{"compound": "single gas-phase pair of neutral Xe and Re atoms", "system": "lowest electronic state found, relative to the separate atoms", "method": "scalar-relativistic MP2", "remark": "not checked against measurements", "interatomic potential at 0.5 Å [eV]": 4298.3, "interatomic potential at 0.6 Å [eV]": 2384.0, "interatomic potential at 0.7 Å [eV]": 1379.2, "interatomic potential at 0.8 Å [eV]": 823.2, "interatomic potential at 0.9 Å [eV]": 514.1, "interatomic potential at 1 Å [eV]": 330.9}